the reaction Rh(Me-amd)* → Rh* + Me-amd* on Si-terminated MnP-type RhSi(011) (axes b < a < c), Me-amd: N,N'-dimethylacetamidinate | optB88-vdW//rev-vdW-DF2 (remark: this method puts whole depositions too far uphill) | reaction energy with each species adsorbed separately 0.27 eV
HfF4(100), reaction Hf(CH3)3* + F* → Hf vacancy + HfF(CH3)3(g) at a top Hf atom (originally bonded to 6 F), 1.52 nm² cell | HSE06-D3(BJ)//r2SCAN+rVV10 (remark: not checked against measurements) | E_des of the etch product 2.43 eV